Simulation summary

* Sr2TeO5 [P21/c]: r2SCAN formation energy -2.32 eV/atom